Computed values

| Crystal | Case | Theory | Remark | Harmonic wavenumber (intensity-weighted mean) [cm-1] | Harmonic wavenumber with D in place of H [cm-1] |
|---|---|---|---|---|---|
| hydroxylated α-cristobalite SiO$_{2}$(101) (single silanols, 4.9 OH/nm²) | band of the antisymmetric deformation of CH3 bonded to Al (2 modes per cell) at the reacting site after the step O-SiMe3* + AlMe2(OiPr) → O-AlMe(OiPr)* + SiMe4 (earlier: SiMe3(NMe2) binds at O-H and loses NMe2 as HNMe2), lateral cell size 1.6 nm² | r2SCAN+rVV10 | such values missed their lab check in r2SCAN+rVV10; the product may have lower forms | 1445 | 1043 |